| formula | space group | case | functional | result |
|---|---|---|---|---|
| HfNiGe | F-43m | - | GW (G₀W₀@PBE) | calculated direct band gap 2.025 eV |
| wurtzite BP | P63mc | at 8 GPa | DFT-PBEsol | relative change in volume ΔV/V0 -4.247 % |